Calculated properties

* hydroxylated wurtzite ZnO(0001), with 5.6 bridging OH per nm², surface O atom (bonded to Zn, and to Hf of the adsorbate; accepting an H bond from O; 0.5 Å above the adsorbate-free surface's top heavy atom) beside the adsorbed product of the step O-H* + Hf(NMe2)4 → O-Hf(NMe2)3* + HNMe2, coverage 0.92 per nm²: r2SCAN ΔSCF on r2SCAN+rVV10 geometries (remark: its lab check passed, but had no case like this; the slab has an unscreened polarization field; the product may have lower forms) core-hole screening contribution to the O 1s BE shift relative to the substrate signal 0.17 eV